First-principles data

PdCuAu6Sc4 [#107] was studied in DFT (r2SCAN), where its crystallographic density Dx equals 11.96 g/cc, its average nearest-neighbor distance ⟨dNN⟩ equals 2.820 Å, its a-axis length equals 4.946 Å, its length of lattice vector c equals 17.39 Å and its mean bond length between the Pd site and its 10 nearest neighbours equals 2.848 Å.

In the lab, Cu2CdSnSe4 (I-42m) shows a density of 5.78 g/cm³ (tetragonal, calculated from X-ray cell) and a = 5.832 Å (tetragonal). stannite Cu2CdSnSe4 [I-42m] was studied in DFT-PBEsol, where its crystallographic density Dx equals 5.810 g/cc, its average nearest-neighbor distance ⟨dNN⟩ equals 2.451 Å, its a-axis length equals 5.813 Å, its length of lattice vector c equals 11.40 Å and its mean bond length between the Se site and its 4 nearest neighbours equals 2.506 Å.